First-principles data

At the ωB97M-V//ωB97X-D3(BJ) level, the vapor-phase conversion of Ti(CH3)Cl3 to Ti(CH3CH(CH3)O)Cl3 by protonolysis with CH3CH(CH3)OH (byproduct CH4) shows a transmission coefficient κ (Eckart tunneling, highest TS, 100 °C) of 3.6, a transmission coefficient κ (Eckart tunneling, highest TS, 200 °C) of 2.1, a transmission coefficient κ (Eckart tunneling, highest TS, 300 °C) of 1.7 and a transmission coefficient κ (Eckart tunneling, highest TS, 400 °C) of 1.4.
According to r²SCAN+rVV10, a t-Hf0.5Zr0.5O2 (112) slab in vacuum (P42/nmc, 8 cation layers) (indices based on a 3.6 × 3.6 × 5.2 Å unit cell, alternating Hf/Zr layers, 1 substitution(s) of 2 Cl for one O per 37 Å² on each side) (remark: not checked against measurements; it may have no barrier to the lower form; only metastable) has a cation Bader charge averaged over cation layer 1 (layer 1 at the face with the higher vacuum level) of 2.61 e, a cation Bader charge averaged over cation layer 2 (layer 1 at the face with the higher vacuum level) of 2.66 e, a cation Bader charge averaged over cation layer 3 (layer 1 at the face with the higher vacuum level) of 2.68 e, a cation Bader charge averaged over cation layer 4 (layer 1 at the face with the higher vacuum level) of 2.68 e, a cation Bader charge averaged over cation layer 5 (layer 1 at the face with the higher vacuum level) of 2.67 e and a cation Bader charge averaged over cation layer 6 (layer 1 at the face with the higher vacuum level) of 2.68 e.
According to r²SCAN+rVV10, the reaction Hf-O + H2 → Hf-H + H-O of one molecule with one Hf-O bond in vitreous HfAl2O5 (single reaction site picked for a low TS: breaking bond 1.93 Å, first shell of attacked Hf 7 O, first shell of leaving O 2 Hf, angle at leaving atom 150°) (remark: this method missed its lab check on reaction energies; a learned potential made the glass; the search is unsure in glasses with a metal; the attacked bond doesn't fully break) has an energy change on reaction, starting from the free gas and the gas-free glass (negative when favoured) of 1.15 eV.
At the r2SCAN level, interstitial O near the interface of HfO2 on Si(001) (0.6 Å into the Si from interface 2, the lower (001) face of Si against HfO2, bonded to 2 Si at charge 0, bonded to 1 Hf + 1 Si at charge -2) (remark: one site in one model; includes a wider rearrangement of the stack; its rebonding leaves an atom further out short of a bond; the defect moves or rebonds away from this site; its depth differs with its charge; the same calculation in HSE06 missed its lab check) shows an effective correlation energy U (negative for negative-U behavior), charge state -1 of -0.48 eV.
At the r2SCAN level, a Ga atom (bonded to 4 O; 3.69 Å from the defect) at interstitial H (charge +1; as a hydroxyl; nearest metals Ga at 2.4 Å, Zn at 2.5 Å, Zn at 2.5 Å, Ga at 2.6 Å and Ga at 2.8 Å) in amorphous Ga-Zn-O with Ga:Zn = 5:1 (remark: not checked against measurements; a learned potential made the glass; without the cell's charged background, about 0.2 eV higher per unit of positive charge; with the core hole its sign may differ) shows an initial-state Ga 1s core-level shift (CLS) from the mean Ga binding energy in the defect-free film of -0.26 eV and an initial-state Ga 1s core-level binding energy shift relative to the same atom in the defect-free structure of 0.05 eV.
According to HSE06, C replacing O complexed with the Cu interstitial in baddeleyite-type hafnium dioxide (charge 0, spin 1/2, on the O site with 4 Hf at a mean 2.20 Å, about C1 symmetry, nucleus: O with 3 Hf at 2.05 to 2.14 Å, 2.9 Å from the atom with the most spin) has a p contribution to the site's PAW-sphere spin magnetisation of 0.019 electrons.
According to RPBE on rescaled r²SCAN geometries, an additional H atom in a-Ta75Si25 (highest transition state along the easiest infinite diffusion path in a single cell, Ta neighbor distances 1.84/1.87/1.87 Å, no ZPVE) (remark: the same calculation in r2SCAN missed its lab check on diffusion barriers; for H in metallic glasses such barriers are mostly above the measured ones; a learned potential made the glass) has an E_a,perm (per atom, vs. H2 gas) of 0.25 eV and an energy barrier to diffusion E_diff of 0.56 eV.
According to r²SCAN+rVV10//rev-vdW-DF2, SiH3Cl* → SiH2Cl* + H* on Co/Si-terminated CoSi(100) with 0.6 iPr-dad per nm² (1.56 nm² cell, iPr-dad: 1,4-diisopropyl-1,4-diazabutadiene) (remark: the same calculation in rev-vdW-DF2 missed its lab check on clean surfaces' barriers; it may split as it lands; the slab's lower magnetic state isn't used) has a forward barrier E_a,fwd, referenced to the adsorbed reactant of 0.36 eV.
At the binary-encounter-Bethe (BEB) theory on G0W0 levels//ωB97X-D3(BJ) level, gaseous Mo(PMe3) (name: (trimethylphosphine)molybdenum) (remark: not checked against measurements; a ground state's spin is unsure) shows a total ionization cross section at an incident electron energy of 8 eV of 1.89 Å², a total ionization cross section at an incident electron energy of 10 eV of 3.70 Å², a total ionization cross section at an incident electron energy of 12 eV of 5.41 Å², a total ionization cross section at an incident electron energy of 15 eV of 7.95 Å², a total ionization cross section at an incident electron energy of 20 eV of 12.4 Å² and a total ionization cross section at an incident electron energy of 30 eV of 18.1 Å².
At the harmonic transition-state theory on optB88-vdW//rev-vdW-DF2 level, CHNH(a) → HCN(a) + H(a) on the Pt(111) facet (remark: the same calculation in rev-vdW-DF2 missed its lab check on barriers) shows a base-10 logarithm of the forward reaction rate constant in s⁻¹ at 200 °C of 0.6, a base-10 logarithm of the forward reaction rate constant in s⁻¹ at 300 °C of 2.8, a base-10 logarithm of the forward reaction rate constant in s⁻¹ at 400 °C of 4.4 and a log10 of the backward rate constant in site⁻¹ s⁻¹ at 300 °C and unit coverages of 5.5.
At the DD-r²SCAN level, Ge on Al's site next to N on O's site in α-Al2O3 (space group R-3c) (in its lowest form at each charge) (remark: the supercell may bias an open shell's anisotropy; not checked against measurements) shows a formation energy shift per percent of tensile biaxial (001) strain, q = +1, at E_F = E_V of -27 meV/%, a minimum ∂E_form/∂ε over orientations, uniaxial tension along [100] with lateral relaxation, charge state +1, Fermi level at E_v of -32 meV/% and a max. dE_f/dε over orientations (uniaxial stress ∥ [100], tensile ε > 0, q = +1, E_F = E_VBM) of 3 meV/%.
According to PBEsol, the band of the rock of SiH2 bonded to C and Ge (mixed with the rock of CH3 bonded to Si; one mode per cell) at the reacting site after the step SiH3CH3(g) → SiH2CH3* + H* (at the two atoms of one dimer (bare Si and bare Ge)) on clean, 2×1-reconstructed (001) face of silicon (2.4 nm² supercell) (remark: not checked against measurements; the product may have lower forms) has an integrated IR absorption intensity per cell, polarised along the surface normal of 0.8 km/mol.
At the r²SCAN+rVV10 level, polar orthorhombic (Pca21) HfO2 with Sc on 12.5% of the cation sites and W on 6.25% of the cation sites (stress-free, one quasi-random Hf26Sc4W2O64 cell) (remark: not checked against measurements) shows a unit-cell edge length a of 5.231 angstrom, a lattice constant b of 5.003 angstrom and a lattice parameter c of 5.035 angstrom.
According to r²SCAN+rVV10, wurtzite Al0.75Sc0.25N alloyed with Zn and Hf at 8.33% and 8.33% of the cation sites, respectively (σ = 0, Al28Sc12Hf4Zn4N48 SQS (one configuration), homogeneous P reversal, wurtzite → h-BN-like → inverted wurtzite) (remark: this method missed its lab check; real films switch at far lower fields) has an E_c,int from the path's maximum slope, forward direction of 11.4 MV/cm and a homogeneous-switching coercive field from the path's steepest slope, backward of 10.8 MV/cm.
According to DD-RSH-CAM, Mn on Ti's site in tetragonal BaTiO3 (space group P4mm) (remark: the perfect host is probably unstable at 0 K; this method missed its lab check on levels) has a zero-phonon transition energy for electron capture by the q = -1 defect of 2.38 eV, an E_rel (e⁻ capture at q = -1) of 1.76 eV, a mean phonon energy ħω for electron capture at q = -1 of 79 meV, a lower bound on the Huang–Rhys factor S for electron capture in charge state -1 of 22.2 and a classical electron capture barrier for charge state -1 of 0.05 eV.
At the r²SCAN+rVV10 level, the etch step *Ta + *OH + HI(g) → *Ta-I + H2O(g) (HI turning OH into H2O) on amorphous Ta2O5 with 4.7 OH per nm² (at a site with one Ta that starts bonded to O at 1.86, O at 1.90, O at 1.93, O at 1.97, O at 2.16 and O at 2.17 Å, 1.27 nm² cell) (remark: one patch of a glass that a learned potential made; the saddle covers only a later part of the step; the surface is metastable, as it has a lower form; so low a frequency is only rough) shows a lower limit of the transition-state imaginary vibrational frequency of 37 cm⁻¹.
According to RPBE//r²SCAN+rVV10, the reaction O-Y(MeCp)2* + O3 → O-Y(MeCp)(MeCpO3)* (oxidant's insertion; following O-H* + Y(MeCp)3 → O-Y(MeCp)2* + MeCpH; the grafted Y is bonded to one O and one OH of the surface) on α-cristobalite SiO2(101) with 4.9 Q3 silanols (single Si-OH) per nm² (surface cell area 1.63 nm²) (remark: not checked against measurements; an electron probably moves on adsorption; its electronic state is in doubt; the surface has already gained unpaired spins) has an adsorption energy before reaction, E(adsorbed) − E(separated) of -0.45 eV.
According to harmonic transition-state theory on optB88-vdW//rev-vdW-DF2, the reaction (CH3)3CNH2* → CH3C(CH2)(CH3)NH2* + H* on Mo(110) precovered with 10.7 CO per nm² (1.12 nm² cell) (remark: the same calculation in rev-vdW-DF2 missed its lab check on clean surfaces' barriers; may be too fast, as any rise to the separated fragments isn't counted) has a base-10 logarithm of the forward reaction rate constant in s⁻¹ at 200 °C of 0.0, a base-10 logarithm of the forward reaction rate constant in s⁻¹ at 300 °C of 1.6 and a base-10 logarithm of the forward reaction rate constant in s⁻¹ at 400 °C of 2.8.
At the DD-r²SCAN level, Al on C's site next to Be on C's site in C (space group Fd-3m) (in its lowest form at each charge) shows a relaxation volume in charge state 0 of 9.5 Å3, a biaxial strain coefficient of the defect formation energy ((001) plane, tensile positive), lowest value over all orientations, charge state 0 of -545 meV/%, a max. slope of formation energy vs. (001) biaxial tensile strain across orientational variants of the defect, charge 0 of -470 meV/%, a minimum ∂E_form/∂ε over orientations, uniaxial tension along [110] with lateral relaxation, charge state 0 of -390 meV/% and a maximum ∂E_form/∂ε over orientations, uniaxial tension along [110] with lateral relaxation, charge state 0 of -149 meV/%.
According to ωB97X-D3(BJ), the transition state of the gas-phase protolysis Ti(N(CH3)2)3Cp + N2H4 → Ti(N(CH3)2)2(NH2NH)Cp + HN(CH3)2 (singlet pathway) has a distance between the H and N atoms of the bond being made of 1.33 angstrom and a Mayer bond order of the developing hydrogen–nitrogen bond of 0.40.
At the G0W0 from r²SCAN + r²SCAN relaxation energies level, Pt replacing Ta in Aurivillius-phase SBT (space group Cmc21, No. 36) (remark: spin-orbit coupling matters here, and is left out; less sure for a partly filled d or f shell; a charge may not be stable; the host's gap is unsure; not converged with the cell's size; not checked against measurements) shows a (−/0) level relative to the valence band maximum of 1.06 eV.
At the G0W0@ωB97X-D3(BJ)//ωB97X-D3(BJ) level, gaseous ZrCl3(NHtBu) (name: (tert-butylamido)trichlorozirconium) (remark: not checked against measurements) shows a vertical ionization energy from occupied level 7 (counted from the HOMO, degenerate levels as one) of 12.7 eV, a vertical ionization energy from occupied level 8 (counted from the HOMO, degenerate levels as one) of 12.9 eV, a vertical ionization energy from occupied level 9 (counted from the HOMO, degenerate levels as one) of 13.1 eV, a vertical ionization energy from occupied level 10 (counted from the HOMO, degenerate levels as one) of 13.8 eV, a vertical ionization energy from occupied level 11 (counted from the HOMO, degenerate levels as one) of 14.4 eV and a vertical ionization energy from occupied level 12 (counted from the HOMO, degenerate levels as one) of 14.7 eV.
According to PBE0-D3(BJ)/SMD//B3LYP-D4, SiGe oxide etching by acid hydrolysis with H3O⁺(aq) (cluster Ge(OH)F2-OSiH3, Ge-O bond broken) (associative pathway, 3 additional explicit waters, etchant concentration 1 mol/L) (remark: this method missed its lab check; probably too high, as the hydronium must stay beside the bond) has a complexation free energy at 25 °C (reactant complex minus separated reactants) of 29.3 kJ mol⁻¹, a relative Gibbs energy of TS1 (Ge-O formation, 25 °C, separated reactants taken as zero) of 48.7 kJ mol⁻¹, a relative free energy ΔG of the adduct IM1 at 25 °C (separated reactants taken as zero) of 19.4 kJ mol⁻¹, a relative Gibbs energy of TS2 (2 H transfers, 25 °C, separated reactants = 0) of 38.9 kJ mol⁻¹, a ΔG(IM2) relative to isolated reactants (adduct, T = 25 °C) of 29.6 kJ mol⁻¹ and a ΔG(TS3, H transfer) vs. separated reactants at 25 °C of 32.7 kJ mol⁻¹.
According to rev-vdW-DF2, the reaction Mo((CH3)3CN)2(N(CH3)2)2* → Mo(CH3C(CH2)(CH3)N)((CH3)3CN)(N(CH3)2)2* + H* on Si-terminated tetragonal MoSi2(112) precovered with 1.8 (CH3)3CN per nm² (1.65 nm² surface supercell) (remark: the surface itself rearranges) has a breaking C-H bond distance at the TS of 1.80 angstrom, a magnitude of the TS imaginary frequency with the slab atoms held fixed of 1029 cm⁻¹, a q_Bader(ads) at the TS of -2.27 e and a zero-point energy correction to the forward activation energy of -0.18 eV.
According to HSE06, V_O near the interfaces of SiO2 on polar-terminated Al0.25Ga0.75N (1.0 Å into the amorphous SiO2 from interface 1, the metal face, (0001), of Al0.25Ga0.75N against SiO2, at a site bonded to 1 Al + 1 Si, Fermi level at the VBM of Al0.25Ga0.75N, against O2 molecules) (remark: one site in one model; includes a wider rearrangement of the stack; not checked against measurements) has a formation energy, charge state +2 of 1.18 eV.
According to LC-ωPBE-D3(BJ)/SMD//B3LYP-D4, the aqueous oxidation of the Ge-H bond of GeH3-H by H2O2 with F⁻ (concerted oxidation pathway, 3 extra explicit waters, 1 mol L⁻¹ pre-associated etchant) (remark: this method missed its lab check) has a complexation free energy at 25 °C (reactant complex minus separated reactants) of 17.6 kJ mol⁻¹, a free-energy barrier relative to infinitely separated reactants, Ge-O forms, H-O forms, Ge-H breaks, O-O breaks, H transfer, 25 °C of 186.3 kJ mol⁻¹ and a ΔG of the product complex vs. separated reactants (25 °C) of -337.3 kJ mol⁻¹.
At the ωB97M-V/SMD//B3LYP-D4 level, the intermediate in the aqueous cleavage of the Si-C bond of Si(OH)3-CH2Si(OH)3 (a cluster model of SiC or SiCO) by HF2⁻ (3 further explicit waters, etchant at 1 mol/L, associative path; at this point: adduct) shows a bond order (Wiberg) of the Si–C linkage to the departing fragment of 0.74, a central Si atomic charge (IAO) of 1.82 e, a q_IAO(leaving C) of -1.19 e and a Wiberg bond index (WBI) for the new Si-F bond of 0.43.
At the optB88-vdW//rev-vdW-DF2 level, SiH3CH3 adsorbed on Si-terminated MnP-type RhSi(011) (axes b < a < c) precovered with 4.4 PF3 per nm² (1.58 nm² cell) (remark: the same calculation in rev-vdW-DF2 missed its lab check on clean surfaces; it binds differently on the clean surface) shows a coverage-induced change in adsorption energy from the clean surface (positive if weaker) of 0.04 eV.
At the rev-vdW-DF2 level, the reaction AlH2(Cp)* → AlH(Cp)* + H* on Al-terminated Ni2Al3(10-11) (remark: this method puts whole depositions too far uphill; an adsorbate's ring lies on the surface, and has nearly left its metal) shows a ΔE_rxn (species adsorbed separately) of -0.02 eV.
According to rev-vdW-DF2, the band of the Ga-O stretch of O bonded to Ga and Mo (mixed with the Mo-O stretch of O bonded to Ga and Mo; one mode per cell) at the reacting site before the step O-H* + O-MoO2Cl* → (O)2MoO2* + HCl (earlier: MoO2Cl2 binds at O-H and loses Cl as HCl) on amorphous InGaZnO4 with 6.9 OH/nm² (1.2 nm² supercell) (remark: one small patch, and a learned potential made the glass) has an average interatomic distance in the bonds that stretch of 1.846 angstrom.
According to r²SCAN+rVV10, the reaction Si-N + HBr → Si-Br + H-N of one molecule with one Si-N bond in amorphous SiOCN with 11 at.% H (Si40O40N18C10H14 model) (at a representative 1.78 Å Si–N bond, attacked Si coordinated by 1 O, 2 N and 1 C, leaving N by 3 Si at 109° and 126° to the bond) (remark: the glass is a bond-switching model) has a calculated electronic gap of the cell at k = 0 before the gas molecule enters of 4.34 eV and a calculated Γ–Γ gap of the periodic cell at the reactant-complex geometry of 4.35 eV.
At the r²SCAN ΔSCF level, Al on Ga's site next to Ca on Ga's site in wurtzite GaN (space group P63mc) (charge -1, atom: Al with 4 N at 1.83 to 1.91 Å, part of the defect) (remark: such values missed their lab check, which had only other elements) shows an Al 2p core-level shift with respect to Al_Ga in the 0 charge state of -0.59 eV, an initial-state component of the Al 2p XPS chemical shift, referenced to aluminum substituting for gallium in the 0 charge state of -0.58 eV and a final-state contribution to the Al 2p core-level shift relative to Al on the Ga site in charge state 0 of -0.01 eV.